rock-salt americium antimonide, (1 0 0) surface, AmSb-terminated, with AmSb beneath; r2SCAN+rVV10; γ_surf: 0.73 J/m2